GGA-PBEsol run on Al3Cu4Ru3 (Pm), under an applied pressure of 10 GPa finished: density of states within about 0.2 eV of the Fermi level = 0.509 states/eV per atom
GGA-PBEsol run on Al2CuPt2 (P3m1) finished: density of states within about 0.2 eV of the Fermi level = 0.459 states/eV per atom
GGA-PBE run on AgMgP2 (P-6m2), under an applied pressure of 6 GPa finished: density of states within about 0.2 eV of the Fermi level = 0.375 states/eV per atom, mean Fermi velocity = 7.713 10⁵ m/s
GGA-PBE run on VZrHfN3 (Imm2), -2% biaxial strain parallel to (001) finished: density of states within about 0.2 eV of the Fermi level = 0.414 states/eV per atom, spin polarisation near the Fermi level = 19.93 %, largest spin moment on one atom = 1.220 μB